DFT results

Calculations on Cu4SnP10 (R3m) with r2SCAN yield a strongest IR peak position of 376 cm-1, a highest infrared intensity among the vibrational modes of 154 km/mol, a total infrared intensity of 525 km/mol and a frequency of the highest polar LO mode of 494 cm-1.
With r2SCAN, we obtain for AgAsF6 (R-3) a strongest IR peak position of 658 cm-1, a highest infrared intensity among the vibrational modes of 685 km/mol, a total infrared intensity of 1584 km/mol and a frequency of the highest polar LO mode of 728 cm-1.
With r2SCAN, we obtain for Cu2HgO4 (I41/amd) a strongest IR peak position of 594 cm-1, a highest infrared intensity among the vibrational modes of 2305 km/mol, a total infrared intensity of 3173 km/mol and a frequency of the highest polar LO mode of 671 cm-1.
With r2SCAN+rVV10 and r2SCAN, we obtain for RbSmSe2 (R-3m) a strongest IR peak position of 123 cm-1, a highest infrared intensity among the vibrational modes of 649 km/mol, a total infrared intensity of 793 km/mol and a frequency of the highest polar LO mode of 200 cm-1.
With r2SCAN, we obtain for Li2B10H10 (P6422) a strongest IR peak position of 2582 cm-1, a highest infrared intensity among the vibrational modes of 708 km/mol, a total infrared intensity of 3816 km/mol and a frequency of the highest polar LO mode of 2595 cm-1.
Calculations on Ba2Ta6O15(TeO3)2 (C2/m) with r2SCAN yield a strongest IR peak position of 608 cm-1, a highest infrared intensity among the vibrational modes of 7904 km/mol, a total infrared intensity of 49933 km/mol and a frequency of the highest polar LO mode of 989 cm-1.
Calculations on K4CdAs2 (R-3m) with r2SCAN+rVV10 and r2SCAN yield a strongest IR peak position of 261 cm-1, a highest infrared intensity among the vibrational modes of 234 km/mol, a total infrared intensity of 717 km/mol and a frequency of the highest polar LO mode of 276 cm-1.
Calculations on Na3RuH7 (P42/mnm) with r2SCAN yield a strongest IR peak position of 1381 cm-1, a highest infrared intensity among the vibrational modes of 2899 km/mol, a total infrared intensity of 7020 km/mol and a frequency of the highest polar LO mode of 2083 cm-1.